Computed values

Formula; Case; Theory; TS distance between the Si and Ge atoms that become bonded [angstrom]; TS distance between the H and Ge atoms that become bonded [angstrom]; TS bond length of the Si–H bond that is cleaved [angstrom]; Lower bound on the TS imaginary frequency [cm-1]
clean Si(001)-2×1, with its top layer of Ge; reaction SiH2Cl2(g) → SiHCl2* + H* (dissociative adsorption) at the two atoms of one dimer (bare Ge and bare Ge), 2.36 nm² cell; r²SCAN+rVV10; 2.85; 1.81; 1.61; 160
otherwise H-covered Ge(110); reaction SiH2Cl2(g) → SiHCl2* + H* (dissociative adsorption) at two bonded surface atoms (bare Ge and bare Ge), 1.36 nm² cell; r²SCAN+rVV10; 2.69; 1.72; 1.71; 133